Calculated properties

HSE06 hybrid DFT run on ferroelectric orthorhombic HfO2, Hf-site Mg paired with O-site F, charge 0, spin 1/2, on the O site with 3 Hf at a mean 2.10 Å, about C1 symmetry, nucleus: Hf with 7 O at 2.02 to 2.24 Å, 2.24 Å from the atom with the most spin (remark: this charge is never the stable one; the electron may be partly the host's own; the isotropic part lacks core polarization) finished: isotropic component of the ¹⁷⁷Hf hyperfine tensor = -16.0 MHz, axial part (A∥ − A_iso)/2 of the ¹⁷⁷Hf hyperfine tensor = 0.33 MHz